Computed values

unfunctionalized RuO2(110), ordered monolayer of the amine C8H19N (R-NH2 → RNH2*, R = octyl) / r2SCAN+rVV10 on rev-vdW-DF2 geometries (remark: not checked against measurements; r2SCAN+rVV10's magnetism here may be an artefact; a small difference, which magnifies errors; at one density or more, without spin, though the layer may be magnetic) / reaction energy per additional molecule as coverage goes from 2.55 to 3.40 nm⁻² (negative if favourable): -1.9 eV / reaction energy per additional molecule as coverage goes from 3.40 to 5.10 nm⁻² (negative if favourable): -1.1 eV
amorphous indium gallium zinc oxide with an atomic ratio of In:Ga:Zn = 2:1:2, O atom (neighbours Zn at 1.88 Å (which has 4 O), Zn at 1.93 Å (3 O), In at 2.03 Å (5 O); 2.92 Å from the defect) at an O vacancy holding one H (charge -1; as H on metal; the missing O was bonded to 2 In and 2 Zn; nearest metals In at 2.0 Å, Zn at 2.0 Å, In at 2.1 Å, Zn at 2.3 Å and Ga at 3.4 Å) / HSE06 on r2SCAN geometries (remark: such values missed their lab check; a learned potential made the glass; it may ionize in a larger cell; metals trap two of the electrons, and in HSE06 such forms are almost never as stable as charge +1) / ¹⁷O quadrupole coupling constant (C_Q): 3.33 MHz / electric-field-gradient (EFG) asymmetry η: 0.77
model 3 of the SiO2/Si(001) interface, O atom (bonded to 2 Si at 1.61 to 1.67 Å with an angle of 134°; 3.0 Å from the defect's centre; 1.4 Å into the amorphous SiO2 from the interface) at a Si dangling bond (backed by three Si, a centre of the Pb family) with B in place of the Si (charge -1; spin moment 1 μB; 1.1 Å into the Si from the interface) in a stack / HSE06 ΔSCF (remark: atoms' shifts narrowly missed their lab check; one small model of the interface; the mean of any spin-split line) / O 1s core-level shift (CLS) referenced to the same atom in the defect-free cell: -0.63 eV
amorphous Ga-Zn oxide (Ga:Zn = 2:1), O atom (bonded to 3 Ga; 3.99 Å from the defect) at interstitial H (charge -1; as a hydroxyl; nearest metals Ga at 2.2 Å, Ga at 2.2 Å, Zn at 2.4 Å, Ga at 2.9 Å and Ga at 3.1 Å) / HSE06 on r2SCAN geometries (remark: such values missed their lab check; a learned potential made the glass; metals trap two of the electrons) / ¹⁷O quadrupole coupling constant (C_Q): 6.27 MHz
aqueous conversion of [Pd(C5H7O2)(OH)(H2O)] (square planar, singlet, ligand bound by 2 carbonyl O) to [Pd(C5H7O2)(OH)(H2O)2] (square planar, singlet, ligand bound by 1 C), balanced by liquid water; ligand, in any protonation state: acetylacetonate / ωB97M-V/SMD//B3LYP-D4 with no outer waters (remark: not checked against measurements) / change in standard Gibbs free energy at 25 °C: 27.8 kJ/mol
nitrided SiO2 on the 4H-SiC{0001} faces, Si atom (bonded to 1 H at 1.74 Å and 4 C at 1.90 to 1.98 Å; bonded to the added H; 3.2 Å into the 4H-SiC from the interface at the Si face (0001) of 4H-SiC) at interstitial H (charge -1; 2.5 Å into the 4H-SiC from the interface at the Si face (0001) of 4H-SiC) in a stack / PBEsol ΔSCF on HSE06 geometries (remark: atoms' shifts narrowly missed their lab check; one small model of the interface; the frozen core made Si's shifts 12% too large in test molecules) / Si 2p core-level shift (CLS) referenced to the same atom in the defect-free cell: -0.55 eV / initial-state term of ΔE_B(Si 2p) relative to the same atom in the defect-free model: -0.49 eV / Si 2p chemical shift due to final-state effects, relative to the same atom in the defect-free system: -0.06 eV
LaCl3 surface with (10-10) orientation, reaction LaI2* + Cl* → La vacancy + LaClI2(g) at a top La atom (originally bonded to 8 Cl), 1.96 nm² cell / r2SCAN+rVV10 (remark: not checked against measurements) / desorption energy of the volatile etch product: 5.07 eV
amorphous indium gallium zinc oxide with an atomic ratio of In:Ga:Zn = 5:1:6, H atom (neighbours In at 1.92 Å (which has 4 O), In at 2.16 Å (5 O); nearest O at 2.53 and 2.68 Å) at an O vacancy holding one H (charge 0; as H on metal; the missing O was bonded to 1 In, 1 Ga and 1 Zn; nearest metals Zn at 1.7 Å, Ga at 1.8 Å, In at 2.3 Å, Zn at 3.4 Å and Zn at 3.5 Å) / HSE06 on r2SCAN geometries (remark: a learned potential made the glass; it may ionize in a larger cell; this form is never the stable one in HSE06) / s-channel spin population in the atom's projector augmented-wave sphere: 0.016 electrons
ScAl3 in Pm-3m, unsupported (111) film with a thickness of 3.07 nm, made, 13 atomic layers, with 3.5 F atoms/nm² adsorbed in an ordered layer on the top face / RPBE on rescaled r2SCAN geometries / DOS at E_F per conductor atom: 0.358 states/(eV atom)
TaN(100) (cubic, clean, distorted), surface N atom (bonded to 5 Ta, and to Si of the adsorbate; 0.1 Å above the adsorbate-free surface's top heavy atom) beside intact adsorbed Si(OEt)4, coverage 0.65 per nm² / r2SCAN ΔSCF on r2SCAN+rVV10 geometries (remark: its lab check passed, but had no case like this; the thin slab distorts; the surface is metastable, as it has a lower form; the slab is probably too thin, so it may be 0.4 eV off) / E_B(N 1s) (E_F = 0, calibrated to one experimental line): 398.17 eV / binding energy offset of the nitrogen 1s photoemission peak from the substrate's own peak: -0.25 eV / initial-state contribution to the N 1s core-level shift relative to the substrate peak: -0.66 eV / final-state contribution to the N 1s core-level shift relative to the substrate peak: 0.41 eV
SiO2 on the polar faces of GaN, O atom (bonded to 1 Si at 1.62 Å and 1 Ga at 1.82 Å with an angle of 125°; 2.7 Å from the defect's centre; 1.0 Å into the amorphous SiO2 from the interface at the Ga face (0001) of GaN) at an O vacancy (charge 0; 0.7 Å into the amorphous SiO2 from the interface at the Ga face (0001) of GaN) in a stack / PBEsol ΔSCF on HSE06 geometries (remark: atoms' shifts narrowly missed their lab check; one small model of the interface) / O 1s core-level shift (CLS) referenced to the same atom in the defect-free cell: -0.25 eV / initial-state term of ΔE_B(O 1s) relative to the same atom in the defect-free model: 0.05 eV / O 1s chemical shift due to final-state effects, relative to the same atom in the defect-free system: -0.30 eV
Cu_Al substitution at the CSL Σ7 (321)[-111] symmetric tilt boundary in NiAl (CsCl structure), substituting for Al 2.1 Å from the boundary plane, one solute atom per 0.92 nm² / r²SCAN (remark: not checked against measurements) / ΔE_seg from a substitutional site in bulk NiAl (negative = attractive): -0.37 eV